{"formula": "bixbyite In2O3", "sg": "Ia-3", "case": "interstitial O, charge +2, C1 symmetry, local vibrational mode: the highest of 2", "xc": "r2SCAN", "fraction of the mode's kinetic energy localized on the defect's O atom": 0.59, "fraction of the mode's kinetic energy on one O atom 1.44 Å from the defect O atom": 0.28, "fraction of the mode's kinetic energy on one O atom 1.46 Å from the defect O atom": 0.13, "displacement angle θ relative to ⟨111⟩ (defect O) [°]": 17}